DFT results

Compound, Space group, System, Theory, Remark, Result
orthorhombic SrCu2O4, "Fmmm, orthorhombic", -, r²SCAN+U, -, G 33 GPa; Young's modulus 87 GPa
orthorhombic ordered In0.25Ga0.75N, "Pmn21, orthorhombic", -, HSE06, -, total magnetic moment per atom 0.00 μB per atom
monoclinic Ag2MgGeTe4, "Pc, monoclinic", -, strained cells' stresses (r²SCAN), -, AMSET input longitudinal modulus 59 GPa
YPtSe, P4/nmm, -, "r²SCAN, intrinsic part, bands filled at 300 K", two meshes differ by 29, r²SCAN intrinsic SHC for a spin current polarized along its flow direction 18 ħ/e S/cm
monoclinic MgSc2Hf2TiN6, "C2/m, monoclinic", -, r2SCAN, -, "energy width ΔE of the transparent range above the lowest plasmon resonance 0.00 eV; bandwidth of hyperbolic dispersion 0.00 eV; CIE 1976 a,b chroma 25; L* value 44; a* (redness/greenness) 18; yellowness (b*) -18"
tetragonal Li6Cd5SnSb4, "I-4, tetragonal", -, r²SCAN+rVV10, -, mean atomic volume 23.3 A^3/atom
orthorhombic ordered Mg0.5Zn0.5Se(010) surface, "Pmn21, orthorhombic", -, r²SCAN+rVV10, -, ionization potential 6.44 eV
orthorhombic NiPdO2, "Pmna, orthorhombic", -, r²SCAN+U, -, maximum magnetic moment on an individual atom 1.61 Bohr magnetons; saturation magnetic polarisation Js 0.00 T; energetic preference for ferromagnetism over the lowest-lying alternative ordering -29 meV per magnetic atom
low-temperature monoclinic BaBiO3(112) surface, "P21/c, monoclinic", -, r2SCAN, -, γ_surf 0.68 J m⁻²
monoclinic SrAl2GeO6, "P21/c, monoclinic", -, HSE06, -, calculated energy gap 5.60 eV
hexagonal SiAs2O7, "P63/m, hexagonal", -, "a calculation of effective masses (r²SCAN on HSE06's structure, without spin-orbit coupling)", -, energy separation between the CBM and the opposite-spin conduction band edge 0.00 eV; energy separation to the next conduction band at the CBM 1.17 eV; minimum energy spacing between the highest and second-highest valence bands near the band edge 0.00 eV; effective hole mass mh* along the direction of smallest mass 3.16 m₀; largest principal effective mass of holes 5.02 m₀; energy separation between the VBM and the opposite-spin valence band edge 0.00 eV
rhombohedral CoNi3P8(02-21) surface, "R-3, rhombohedral", no spin, r2SCAN, -, γ_surf 1.28 J m⁻²
tetragonal Na5(CN2)2(N3), "I4/mmm, tetragonal", -, r2SCAN, without LO-TO splitting, highest optical phonon frequency at Γ 2176 cm^-1
cubic LiRuO2, "Fd-3m, cubic", "double counting: following, bands: r2scan, kelvin: 600", "r²SCAN+DMFT at 600 K, paramagnetic, with an assumed rate for phonons", -, paramagnetic ρ_DMFT(600 K) 226 micro-ohm cm
Nb4CAs3, P63/mmc, (10-10) surface, r2SCAN, -, γ_surf 2.13 J m⁻²
orthorhombic InAs7Se12, "Pmc21, orthorhombic", -, r²SCAN+rVV10, -, mean atomic volume 25.4 A^3/atom
orthorhombic GdTiMoO6, "P212121, orthorhombic", -, r²SCAN+U, -, G 83 GPa; Young's modulus 216 GPa
rhombohedral Na6BaSn2O6, "R-3, rhombohedral", -, r2SCAN, -, ΔEf -1.57 eV atom⁻¹
Ni3CdZn2Al12, P4/mmm, -, PBEsol, -, mean atomic volume 16.5 A^3/atom
orthorhombic B5CN4, "Pmm2, orthorhombic", -, "a learned potential, on a structure that the potential relaxed and DFT didn't", -, "MLIP-relaxed volume (no DFT relaxation) 6.01 A^3/atom; energy of formation ΔEf from a machine-learned interatomic potential at the geometry optimized with that potential rather than DFT -1.001 eV atom⁻¹; MLIP energy above competing phases (MLIP-relaxed structure, no DFT relaxation) 82 meV atom⁻¹"
monoclinic Tm5S7, "C2/m, monoclinic", -, r2SCAN, -, ΔEf -2.38 eV atom⁻¹
rhombohedral NaNbO3, "R-3, rhombohedral", "gap: HSE06, wavelength: 589, thickness: 500", "r²SCAN with independent particles and HSE06's gap, at long wavelengths", -, independent-particle refractive index in the long-wavelength limit 1.95; Δn(ω→0) in the IPA 0.167
triclinic MgAl14O18(NO3)2(OH)6, "P-1, triclinic", -, r²SCAN+rVV10, -, mean atomic volume 8.5 A^3/atom
trigonal KGa4AlSnP6(11-20) surface, "P3m1, trigonal", -, r2SCAN, -, vacuum work function 4.58 eV